MgPbSSe in P-6m2 | r²SCAN | unit-cell edge length a 3.947 angstrom | unit cell dimension c 13.94 angstrom | D_calc 6.049 g/cm^3 | mean NN distance 2.818 angstrom | shortest interatomic contact 2.735 angstrom
Al1 C2 Ta2 Zr3 in P3m1, (11-20) slab, slab thickness = 7.9 Å | MGGAC | N(E) within ~0.2 eV of EF 0.614 states/eV per atom